First-principles data

[r²SCAN+rVV10] C9H14ClNO4 (#2): dNN(H–N) = 1.03 angstrom, dNN(C–H) = 1.08 angstrom, C–C nearest-neighbor distance = 1.39 angstrom, dNN(O–Cl) = 1.44 angstrom